formula, space group, case, functional, remark, formation enthalpy [eV]
BaIr2Ga9, P6/mmm, "neutral Ba-on-Ir antisite, 24-atom cell, from the pure elements", DFT-LDA, doubtful: it includes the strain energy of another functional's geometry, 8.2
V2MoCr, Fm-3m, "neutral V vacancy, 32-atom cell, from the pure elements", r2SCAN meta-GGA, -, 3.7